Computed values

Compound  Symmetry  Case  Functional  Defect formation energy [eV]
ordered Ba₀.₅Sr₁.₅Zn  C2/m, no. 12  neutral strontium vacancy (V_Sr) (site 3 of 3), 36-atom cell, from the pure elements  PET-MAD-S 1.6 (machine-learned potential)  1.11
Ba3In3Ga2  P63/mmc  neutral Ba vacancy (18-fold site), 32-atom cell, from the pure elements  DFT-PBEsol  1.98